{"compound": "an isolated pair of neutral F and Au atoms", "system": "lowest electronic state found, classical scattering by the repulsive part of the potential, by centre-of-mass energy", "method": "scalar-relativistic CCSD(T)", "remark": "not checked against measurements", "momentum-transfer cross section (at 100 eV) [Å²]": 3.21, "momentum-transfer cross section (at 300 eV) [Å²]": 1.98, "momentum-transfer cross section (at 1000 eV) [Å²]": 1.04, "momentum-transfer cross section (at 3000 eV) [Å²]": 0.511}
{"compound": "an isolated pair of neutral Mg and Se atoms", "system": "lowest electronic state found, classical scattering by the repulsive part of the potential, by centre-of-mass energy", "method": "scalar-relativistic ωB97M-V", "remark": "not checked against measurements", "momentum-transfer cross section (at 100 eV) [Å²]": 3.16, "momentum-transfer cross section (at 300 eV) [Å²]": 1.81, "momentum-transfer cross section (at 1000 eV) [Å²]": 0.906, "momentum-transfer cross section (at 3000 eV) [Å²]": 0.413}
{"compound": "pair of neutral Kr and Ir atoms in vacuum", "system": "lowest-energy state found, classical scattering from the repulsive branch, as a function of c.m. collision energy", "method": "scalar-relativistic PBE0", "remark": "not checked against measurements", "momentum-transfer cross section (at 100 eV) [Å²]": 4.95, "momentum-transfer cross section (at 300 eV) [Å²]": 3.25, "momentum-transfer cross section (at 1000 eV) [Å²]": 1.85, "momentum-transfer cross section (at 3000 eV) [Å²]": 1.02}
{"compound": "pair of neutral Cu and Y atoms in vacuum", "system": "lowest-energy state found, classical scattering from the repulsive branch, as a function of c.m. collision energy", "method": "scalar-relativistic r2SCAN", "remark": "not checked against measurements", "momentum-transfer cross section (at 100 eV) [Å²]": 3.82, "momentum-transfer cross section (at 300 eV) [Å²]": 2.41, "momentum-transfer cross section (at 1000 eV) [Å²]": 1.37, "momentum-transfer cross section (at 3000 eV) [Å²]": 0.726}
{"compound": "an isolated pair of neutral Cs and Re atoms", "system": "lowest electronic state found, classical scattering by the repulsive part of the potential, by centre-of-mass energy", "method": "scalar-relativistic LDA", "remark": "not checked against measurements", "momentum-transfer cross section (at 100 eV) [Å²]": 5.76, "momentum-transfer cross section (at 300 eV) [Å²]": 3.78, "momentum-transfer cross section (at 1000 eV) [Å²]": 2.18, "momentum-transfer cross section (at 3000 eV) [Å²]": 1.23}
{"compound": "pair of neutral N and K atoms in vacuum", "system": "lowest-energy state found, classical scattering from the repulsive branch, as a function of c.m. collision energy", "method": "scalar-relativistic PBE0", "remark": "not checked against measurements", "momentum-transfer cross section (at 100 eV) [Å²]": 2.02, "momentum-transfer cross section (at 300 eV) [Å²]": 1.17, "momentum-transfer cross section (at 1000 eV) [Å²]": 0.499, "momentum-transfer cross section (at 3000 eV) [Å²]": 0.196}
{"compound": "an isolated pair of neutral Hg and Tl atoms", "system": "lowest electronic state found, classical scattering by the repulsive part of the potential, by centre-of-mass energy", "method": "scalar-relativistic PBE0", "remark": "not checked against measurements", "momentum-transfer cross section (at 100 eV) [Å²]": 6.31, "momentum-transfer cross section (at 300 eV) [Å²]": 4.18, "momentum-transfer cross section (at 1000 eV) [Å²]": 2.45, "momentum-transfer cross section (at 3000 eV) [Å²]": 1.41}
{"compound": "an isolated pair of neutral B and Lu atoms", "system": "lowest electronic state found, classical scattering by the repulsive part of the potential, by centre-of-mass energy", "method": "scalar-relativistic PBE0", "remark": "not checked against measurements", "momentum-transfer cross section (at 100 eV) [Å²]": 2.46, "momentum-transfer cross section (at 300 eV) [Å²]": 1.44, "momentum-transfer cross section (at 1000 eV) [Å²]": 0.691, "momentum-transfer cross section (at 3000 eV) [Å²]": 0.315}
{"compound": "pair of neutral Rh and Ba atoms in vacuum", "system": "lowest-energy state found, classical scattering from the repulsive branch, as a function of c.m. collision energy", "method": "scalar-relativistic r2SCAN", "remark": "not checked against measurements", "momentum-transfer cross section (at 100 eV) [Å²]": 5.11, "momentum-transfer cross section (at 300 eV) [Å²]": 3.47, "momentum-transfer cross section (at 1000 eV) [Å²]": 2.00, "momentum-transfer cross section (at 3000 eV) [Å²]": 1.09}
{"compound": "pair of neutral Cr and Nb atoms in vacuum", "system": "lowest-energy state found, classical scattering from the repulsive branch, as a function of c.m. collision energy", "method": "scalar-relativistic PBE0", "remark": "not checked against measurements", "momentum-transfer cross section (at 100 eV) [Å²]": 3.51, "momentum-transfer cross section (at 300 eV) [Å²]": 2.32, "momentum-transfer cross section (at 1000 eV) [Å²]": 1.33, "momentum-transfer cross section (at 3000 eV) [Å²]": 0.682}
{"compound": "pair of neutral Sn and Cs atoms in vacuum", "system": "lowest-energy state found, classical scattering from the repulsive branch, as a function of c.m. collision energy", "method": "scalar-relativistic LDA", "remark": "not checked against measurements", "momentum-transfer cross section (at 100 eV) [Å²]": 6.04, "momentum-transfer cross section (at 300 eV) [Å²]": 3.77, "momentum-transfer cross section (at 1000 eV) [Å²]": 2.12, "momentum-transfer cross section (at 3000 eV) [Å²]": 1.13}
{"compound": "pair of neutral Y and Pd atoms in vacuum", "system": "lowest-energy state found, classical scattering from the repulsive branch, as a function of c.m. collision energy", "method": "scalar-relativistic PBE0", "remark": "not checked against measurements", "momentum-transfer cross section (at 100 eV) [Å²]": 4.58, "momentum-transfer cross section (at 300 eV) [Å²]": 3.03, "momentum-transfer cross section (at 1000 eV) [Å²]": 1.76, "momentum-transfer cross section (at 3000 eV) [Å²]": 0.928}
{"compound": "pair of neutral Co and Zn atoms in vacuum", "system": "lowest-energy state found, classical scattering from the repulsive branch, as a function of c.m. collision energy", "method": "scalar-relativistic PBE0", "remark": "not checked against measurements", "momentum-transfer cross section (at 100 eV) [Å²]": 3.47, "momentum-transfer cross section (at 300 eV) [Å²]": 2.15, "momentum-transfer cross section (at 1000 eV) [Å²]": 1.12, "momentum-transfer cross section (at 3000 eV) [Å²]": 0.581}
{"compound": "an isolated pair of neutral H and Os atoms", "system": "lowest electronic state found, classical scattering by the repulsive part of the potential, by centre-of-mass energy", "method": "scalar-relativistic MP2", "remark": "not checked against measurements", "momentum-transfer cross section (at 100 eV) [Å²]": 1.18, "momentum-transfer cross section (at 300 eV) [Å²]": 0.588}
{"compound": "pair of neutral S and Re atoms in vacuum", "system": "lowest-energy state found, classical scattering from the repulsive branch, as a function of c.m. collision energy", "method": "scalar-relativistic CCSD(T)", "remark": "not checked against measurements", "momentum-transfer cross section (at 100 eV) [Å²]": 4.02, "momentum-transfer cross section (at 300 eV) [Å²]": 2.53, "momentum-transfer cross section (at 1000 eV) [Å²]": 1.35, "momentum-transfer cross section (at 3000 eV) [Å²]": 0.690}
{"compound": "an isolated pair of neutral Ar and Cd atoms", "system": "lowest electronic state found, classical scattering by the repulsive part of the potential, by centre-of-mass energy", "method": "scalar-relativistic LDA", "remark": "not checked against measurements", "momentum-transfer cross section (at 100 eV) [Å²]": 4.19, "momentum-transfer cross section (at 300 eV) [Å²]": 2.49, "momentum-transfer cross section (at 1000 eV) [Å²]": 1.34}
{"compound": "an isolated pair of neutral Ga and Xe atoms", "system": "lowest electronic state found, classical scattering by the repulsive part of the potential, by centre-of-mass energy", "method": "scalar-relativistic ωB97M-V", "remark": "not checked against measurements", "momentum-transfer cross section (at 100 eV) [Å²]": 4.90, "momentum-transfer cross section (at 300 eV) [Å²]": 3.01, "momentum-transfer cross section (at 1000 eV) [Å²]": 1.67, "momentum-transfer cross section (at 3000 eV) [Å²]": 0.873}
{"compound": "an isolated pair of neutral Tc and Hg atoms", "system": "lowest electronic state found, classical scattering by the repulsive part of the potential, by centre-of-mass energy", "method": "scalar-relativistic ωB97M-V", "remark": "not checked against measurements", "momentum-transfer cross section (at 100 eV) [Å²]": 5.46, "momentum-transfer cross section (at 300 eV) [Å²]": 3.51, "momentum-transfer cross section (at 1000 eV) [Å²]": 2.06, "momentum-transfer cross section (at 3000 eV) [Å²]": 1.16}
{"compound": "pair of neutral Be and Bi atoms in vacuum", "system": "lowest-energy state found, classical scattering from the repulsive branch, as a function of c.m. collision energy", "method": "scalar-relativistic MP2", "remark": "not checked against measurements", "momentum-transfer cross section (at 100 eV) [Å²]": 2.81, "momentum-transfer cross section (at 300 eV) [Å²]": 1.56, "momentum-transfer cross section (at 1000 eV) [Å²]": 0.715}
{"compound": "pair of neutral Rh and Xe atoms in vacuum", "system": "lowest-energy state found, classical scattering from the repulsive branch, as a function of c.m. collision energy", "method": "scalar-relativistic PBE0", "remark": "not checked against measurements", "momentum-transfer cross section (at 100 eV) [Å²]": 5.40, "momentum-transfer cross section (at 300 eV) [Å²]": 3.54, "momentum-transfer cross section (at 1000 eV) [Å²]": 2.00, "momentum-transfer cross section (at 3000 eV) [Å²]": 1.08}
{"compound": "pair of neutral Ca and Lu atoms in vacuum", "system": "lowest-energy state found, classical scattering from the repulsive branch, as a function of c.m. collision energy", "method": "scalar-relativistic CCSD(T)", "remark": "not checked against measurements; less sure, as one determinant describes the pair poorly", "momentum-transfer cross section (at 100 eV) [Å²]": 4.30, "momentum-transfer cross section (at 300 eV) [Å²]": 2.60, "momentum-transfer cross section (at 1000 eV) [Å²]": 1.41}
{"compound": "an isolated pair of neutral Al and Mo atoms", "system": "lowest electronic state found, classical scattering by the repulsive part of the potential, by centre-of-mass energy", "method": "scalar-relativistic r2SCAN", "remark": "not checked against measurements", "momentum-transfer cross section (at 100 eV) [Å²]": 3.74, "momentum-transfer cross section (at 300 eV) [Å²]": 2.19, "momentum-transfer cross section (at 1000 eV) [Å²]": 1.05, "momentum-transfer cross section (at 3000 eV) [Å²]": 0.501}
{"compound": "pair of neutral Kr and W atoms in vacuum", "system": "lowest-energy state found, classical scattering from the repulsive branch, as a function of c.m. collision energy", "method": "scalar-relativistic r2SCAN", "remark": "not checked against measurements", "momentum-transfer cross section (at 100 eV) [Å²]": 5.10, "momentum-transfer cross section (at 300 eV) [Å²]": 3.22, "momentum-transfer cross section (at 1000 eV) [Å²]": 1.80, "momentum-transfer cross section (at 3000 eV) [Å²]": 0.997}
{"compound": "pair of neutral Rb and Ir atoms in vacuum", "system": "lowest-energy state found, classical scattering from the repulsive branch, as a function of c.m. collision energy", "method": "scalar-relativistic ωB97M-V", "remark": "not checked against measurements", "momentum-transfer cross section (at 100 eV) [Å²]": 4.93, "momentum-transfer cross section (at 300 eV) [Å²]": 3.26, "momentum-transfer cross section (at 1000 eV) [Å²]": 1.89, "momentum-transfer cross section (at 3000 eV) [Å²]": 1.04}
{"compound": "pair of neutral N and Ca atoms in vacuum", "system": "lowest-energy state found, classical scattering from the repulsive branch, as a function of c.m. collision energy", "method": "scalar-relativistic LDA", "remark": "not checked against measurements", "momentum-transfer cross section (at 100 eV) [Å²]": 1.98}
{"compound": "an isolated pair of neutral Y and Mo atoms", "system": "lowest electronic state found, classical scattering by the repulsive part of the potential, by centre-of-mass energy", "method": "scalar-relativistic CCSD(T)", "remark": "not checked against measurements; less sure, as one determinant describes the pair poorly", "momentum-transfer cross section (at 100 eV) [Å²]": 4.66, "momentum-transfer cross section (at 300 eV) [Å²]": 3.05, "momentum-transfer cross section (at 1000 eV) [Å²]": 1.70}
{"compound": "pair of neutral Si and K atoms in vacuum", "system": "lowest-energy state found, classical scattering from the repulsive branch, as a function of c.m. collision energy", "method": "scalar-relativistic MP2", "remark": "not checked against measurements", "momentum-transfer cross section (at 100 eV) [Å²]": 3.41, "momentum-transfer cross section (at 300 eV) [Å²]": 1.83, "momentum-transfer cross section (at 1000 eV) [Å²]": 0.781, "momentum-transfer cross section (at 3000 eV) [Å²]": 0.334}
{"compound": "pair of neutral N and Rb atoms in vacuum", "system": "lowest-energy state found, classical scattering from the repulsive branch, as a function of c.m. collision energy", "method": "scalar-relativistic ωB97M-V", "remark": "not checked against measurements", "momentum-transfer cross section (at 100 eV) [Å²]": 2.58, "momentum-transfer cross section (at 300 eV) [Å²]": 1.52, "momentum-transfer cross section (at 1000 eV) [Å²]": 0.703, "momentum-transfer cross section (at 3000 eV) [Å²]": 0.307}
{"compound": "an isolated pair of neutral O and F atoms", "system": "lowest electronic state found, classical scattering by the repulsive part of the potential, by centre-of-mass energy", "method": "scalar-relativistic MP2", "remark": "not checked against measurements; the basis may hold a barely bound electron too tightly", "momentum-transfer cross section (at 100 eV) [Å²]": 1.32, "momentum-transfer cross section (at 300 eV) [Å²]": 0.750, "momentum-transfer cross section (at 1000 eV) [Å²]": 0.324, "momentum-transfer cross section (at 3000 eV) [Å²]": 0.114}
{"compound": "pair of neutral Mo and Re atoms in vacuum", "system": "lowest-energy state found, classical scattering from the repulsive branch, as a function of c.m. collision energy", "method": "scalar-relativistic MP2", "remark": "not checked against measurements; far from CCSD(T), as second order isn't enough", "momentum-transfer cross section (at 100 eV) [Å²]": 4.64, "momentum-transfer cross section (at 300 eV) [Å²]": 3.21, "momentum-transfer cross section (at 1000 eV) [Å²]": 1.93, "momentum-transfer cross section (at 3000 eV) [Å²]": 1.08}
{"compound": "pair of neutral Kr and Ag atoms in vacuum", "system": "lowest-energy state found, classical scattering from the repulsive branch, as a function of c.m. collision energy", "method": "scalar-relativistic CCSD(T)", "remark": "not checked against measurements; less sure, as one determinant describes the pair poorly", "momentum-transfer cross section (at 1000 eV) [Å²]": 1.72, "momentum-transfer cross section (at 3000 eV) [Å²]": 0.894}
{"compound": "pair of neutral Mg and Pt atoms in vacuum", "system": "lowest-energy state found, classical scattering from the repulsive branch, as a function of c.m. collision energy", "method": "scalar-relativistic PBE0", "remark": "not checked against measurements", "momentum-transfer cross section (at 100 eV) [Å²]": 3.82, "momentum-transfer cross section (at 300 eV) [Å²]": 2.33, "momentum-transfer cross section (at 1000 eV) [Å²]": 1.21, "momentum-transfer cross section (at 3000 eV) [Å²]": 0.608}